trigonal Zn6S5Se [P3m1], P replacing S (P_{S}) (site 1 of 5), 6.67% P-doped
functional: GGA-PBEsol
remark: doubtful
net spin moment of the cell: 0.257 μB
largest spin moment on one atom: 0.035 μB